Simulation summary

HSE06 predicts that the Sr–W complex (SrHf–WHf) in m-hafnia (charge -2, spin 1, about C1 symmetry, nucleus: O with 2 Hf at 2.04 to 2.09 Å and 1 W at 2.08 Å, 2.08 Å from the atom with the most spin) has a p-orbital spin population in the atom's PAW sphere of 0.019 electrons.